Computed values

With r2SCAN ΔSCF on r2SCAN+rVV10 geometries, we obtain for a surface Ru atom (bonded to 2 H and 9 Ru, and to N of the adsorbate; 0.2 Å above the adsorbate-free surface's top heavy atom) beside reacted Sn(NMe2)4 (split into C6H18N3Sn (on Ru) and C2H7N (with H from the slab, with no bond to the surface)) on Ru(0001) surface with a monolayer of hydrogen adsorbed at fcc hollow sites (coverage 0.99 per nm²) (remark: its lab check passed, but had no case like this; other products may be lower) a Ru 3d5/2 binding energy (referenced to the Fermi level, calibrated to one measured line) of 279.94 eV, a Ru 3d5/2 CLS relative to the substrate component of -0.06 eV, a Ru 3d5/2 core-level shift excluding final-state screening, relative to the same line of the substrate of -0.01 eV and a final-state component of the Ru 3d5/2 CLS (referenced to the substrate line) of -0.05 eV.